{"compound": "H-atom adlayer on TaSi2(10-12) (Si-terminated)", "system": "9.8 H atoms/nm²", "method": "RPBE on rescaled rev-vdW-DF2 geometries", "remark": "the same calculation in rev-vdW-DF2 missed its lab check on pure metals; metastable, as a structure with another adatom moved lies lower", "mean adsorption energy per H atom relative to gaseous ½ H2, negative if exothermic [eV]": -0.09}
{"compound": "H-atom adlayer on Mo3Si(110) (Si-terminated)", "system": "10.3 H atoms/nm²", "method": "r2SCAN+rVV10 on rescaled rev-vdW-DF2 geometries", "remark": "the same calculation in rev-vdW-DF2 missed its lab check on pure metals", "mean adsorption energy per H atom relative to gaseous ½ H2, negative if exothermic [eV]": -0.18}